DFT results

Task: estimate the MACE-MPA-0 (machine-learned potential) result for Ta at the Nb position (next to 4 Ge, 4 Nb, 4 Ni and 1 Si) in Ni2Nb2GeSi (space group P4mm) (1 in 8).
Answer: substitution energy 0.30 eV

Task: estimate the DFT (PBEsol) result for Sn at the Al position (site 1 of 3) in Al3GaN2As2 (space group Pm) (1 in 12).
Answer: substitution energy 1.89 eV

Task: estimate the DFT (PBEsol) result for Au at the Mg position in Mg-Y-Cu compound MgYCu (space group Pbcm) (1 in 8).
Answer: substitution energy -1.33 eV

Task: estimate the DFT (PBEsol) result for Y at the In position in In6GaN7 (indium gallium nitride) (space group R-3) (1 in 12).
Answer: substitution energy -4.19 eV

Task: estimate the r2SCAN+rVV10 result for F substituting for O (next to 2 Al and 2 Ga) in CuGa3Al2O8 (space group Imm2) (1 in 16).
Answer: substitution energy 1.58 eV

Q: What does hybrid DFT (HSE06) give for Br at the F position (site 1 of 6) in MgScAg2F7 (magnesium scandium silver fluoride) (space group Imm2) (1 in 28)?
A: The substitution energy is 2.54 eV.

Q: What does rev-vdW-DF2 give for Te at the In position in beta-InSe (1 in 16)?
A: The substitution energy is 2.18 eV.

Task: estimate the MACE-MPA-0 (machine-learned potential) result for Y at the Zr position (next to 4 Co and 3 Ni) in Zr-Co-Ni compound Zr4CoNi3 (space group Pmm2) (1 in 16).
Answer: substitution energy 0.49 eV

Q: What does DFT (PBEsol) give for Se at the Br position in Cs2TlTiBr6 (cesium thallium titanium bromide) (space group I4/mmm) (1 in 18)?
A: The substitution energy is 0.81 eV.

Task: estimate the r2SCAN+SOC result for P at the Se position (next to 6 Pb) in Pb5MgSSe5 (space group P2/m) (1 in 10) (remark: doubtful: it includes the strain energy of another functional's geometry).
Answer: substitution energy 1.70 eV

Task: estimate the DFT (r2SCAN) result for Ga substituting for Ge (site 3 of 3) in Ca5Ge3O (space group Fmmm) (1 in 12).
Answer: substitution energy 0.36 eV

Q: What does DFT (PBEsol) give for Cd substituting for Ga (site 3 of 3) in Ga7P6As (space group R3) (1 in 14)?
A: The substitution energy is 1.53 eV.

Q: What does DFT (r2SCAN) give for In at the Mg position in Mg-Zr-Al compound MgZr6Al (space group P4/mmm) (1 in 4)?
A: The substitution energy is -1.38 eV.

Task: estimate the hybrid DFT (HSE06) result for Y at the Sc position (next to 3 Ga, 1 Ni, 4 Ru and 6 Sc) in Sc-Ru-Ni-Ga compound Sc4Ru2NiGa (space group R-3m) (1 in 16) (remark: doubtful: it includes the strain energy of another functional's geometry).
Answer: substitution energy 0.73 eV

Task: estimate the hybrid DFT (HSE06) result for Ir at the P position (site 1 of 5) in BeP2 (beryllium phosphide) (space group C2/c) (1 in 16).
Answer: substitution energy 1.59 eV

Task: estimate the SevenNet-l3i5 (machine-learned potential) result for S substituting for Se (next to 1 In and 2 Sb) in Ba2InSbSe5 (space group P21) (1 in 20).
Answer: substitution energy -0.08 eV

Task: estimate the DFT (PBEsol) result for La at the Ba position in double perovskite EuBa2SbO6 (1 in 8).
Answer: substitution energy -0.89 eV

Q: What does MACE-MPA-0 (machine-learned potential) give for Pb substituting for In (site 2 of 2) in IrIn8O8 (space group I4/mmm) (1 in 16)?
A: The substitution energy is 1.17 eV.

Task: estimate the rev-vdW-DF2 result for Ga at the B position in Nb3B2 (niobium boride) (space group P4/mbm) (1 in 12) (remark: doubtful: it includes the strain energy of another functional's geometry).
Answer: substitution energy 1.89 eV

Q: What does DFT (PBEsol) give for Ir at the Sn position in hexagonal SnTi3 (1 in 6)?
A: The substitution energy is 0.26 eV.

Task: estimate the revTPSS result for Bi at the Hg position in AgHg2GaSe4 (silver mercury gallium selenide) (space group I-42m) (1 in 8) (remark: doubtful: it includes the strain energy of another functional's geometry).
Answer: substitution energy 0.76 eV

Task: estimate the MACE-MPA-0 (machine-learned potential) result for S at the O position in CuAuO2 (copper gold oxide) (space group P63/mmc) (1 in 16).
Answer: substitution energy 1.37 eV

Q: What does DFT-LDA give for Mn substituting for Cu in Cu2ZnSnS4 (space group I-42m) (1 in 8) (remark: doubtful: it includes the strain energy of another functional's geometry)?
A: The substitution energy is 0.75 eV.

Q: What does PET-MAD-S 1.6 (machine-learned potential) give for Pd substituting for Ag (6-fold site) in Ca3Ag8 (space group Im-3m) (1 in 32)?
A: The substitution energy is -0.53 eV.